| Crystal | Space group | System | Functional | Remark | Result |
|---|---|---|---|---|---|
| Ni(CH2CHCH2)Cp adsorbed on Al/Ni-terminated NiAl(110) precovered with 2.1 CH3CH(CH2)CH3 per nm² | - | surface cell area 0.94 nm² | optB88-vdW//rev-vdW-DF2 | the same calculation in rev-vdW-DF2 missed its lab check on clean surfaces | E<sub>form</sub> referenced to the isolated gas-phase Ni(allyl)Cp molecule -0.89 eV; shift in adsorption energy vs. the clean surface (positive if weaker) -0.19 eV |
| β-Ga<sub>2</sub>O<sub>3</sub> | #12 | Si–Zn complex (Si<sub>Ga</sub>–Zn<sub>Ga</sub>), lowest-energy structure taken separately for each charge | HSE06 | the supercell may bias an open shell's anisotropy; not checked against measurements | ε(+1/0) − E<sub>VBM</sub> at ΔV/V = -1.5% (hydrostatic) 0.707 eV; ε(+1/0) − E<sub>VBM</sub> at ΔV/V = +1.5% (hydrostatic) 0.765 eV; CTL (+1/0) referenced to the valence band edge, -2% in-plane biaxial strain on (001) 0.621 eV; CTL (+1/0) referenced to the valence band edge, +2% in-plane biaxial strain on (001) 0.783 eV; ε(+1/0) − E<sub>VBM</sub> under [100] uniaxial stress at -1% strain 0.698 eV; ε(+1/0) − E<sub>VBM</sub> under [100] uniaxial stress at +1% strain 0.775 eV |
| aqueous reaction Si(CH<sub>3</sub>)(OH)<sub>2</sub>-OSiH<sub>3</sub> + H2O (Si–O cleavage, low-k organosilicate cluster model) | - | direct path (no adduct), 1 extra explicit water, pure water | B3LYP-D4/C-PCM | this method missed its lab check | Gibbs free energy rise ΔG (25 °C, between the two barrier-defining points of ωB97M-V) 136.4 kJ/mol |
| a-InGaO (In:Ga = 1:5) | - | O atom (bonded to 1 In and 2 Ga; 3.13 Å from the defect) at interstitial H (charge +1; as a hydroxyl; nearest metals Ga at 2.5 Å, In at 2.6 Å, Ga at 2.6 Å, In at 2.6 Å and Ga at 2.7 Å) | HSE06 on r2SCAN geometries | such values missed their lab check; a learned potential made the glass | oxygen-17 quadrupolar coupling C_Q 4.84 MHz |
| shorted capacitor of polar (Pca21) Hf0.5Zr0.5O2 (001) on Ti-ended TiN(111) and under Pd(111) | - | 8 cation planes thick, ordered alloy, rock-salt TiN and fcc Pd strained to fit the film, abrupt single-domain model, polarization counted from cubic fluorite, polarized toward the top interface, at the interface that the polarization points toward | r2SCAN+rVV10 | not checked against measurements; the top electrode is strained by up to 5.4%; the film reconstructed here | areal density of Hf(film)–Pd(electrode) contacts 15.1 per nm²; shortest distance from a film hafnium atom to an electrode palladium atom 2.77 angstrom; interatomic distance averaged over Hf(film)···Pd(electrode) contacts 3.05 angstrom |
| a-Si<sub>2</sub>N<sub>2</sub>O bearing 1.7 NH<sub>2</sub>, 3.4 OH and 3.4 NH per nm² | - | recoil ejection of O from the surface, PKA: O with 2 O–Si bonds to the surface, depth from topmost atom: 2.79 Å, direction: outward normal, cell: 1.18 nm², temperature: 0 K | r2SCAN molecular dynamics | not checked against measurements; it passes close to another atom; a learned potential made the glass | recoil energy at the ejection threshold 16.6 eV; minimum recoil energy for ejection over the removal energy at frozen geometry 1.74 |
| Ag2 supported on trimethylsilylated α-cristobalite SiO<sub>2</sub>(101) with OSiMe3 and OH surface densities of 2.4 and 2.4 nm⁻², respectively | - | most favorable stacked or standing-up configuration | r2SCAN+rVV10 | an atom lies within the surface | shortest Ag-Ag internuclear distance in the cluster 2.54 angstrom; minimum distance to surface O atoms 2.37 angstrom; Q<sub>Bader</sub> of the cluster 0.10 e; net Hirshfeld spin moment of the cluster 0.0 Bohr magnetons; binding energy of the cluster to the surface, relative to the free cluster in the same frozen geometry (positive if bound) 0.98 eV |
| polar-oriented GaN with SiO<sub>2</sub> overlayers | - | N atom (bonded to 4 Ga at 1.88 to 1.98 Å; 2.8 Å from the defect's centre; 1.4 Å into the GaN from the interface at the Ga face (0001) of GaN) at an O vacancy with added F (charge +1; 1.0 Å into the amorphous SiO2 from the interface at the Ga face (0001) of GaN) in a stack | HSE06 | one small model of the interface | ground-state IAO charge of N -0.87 e |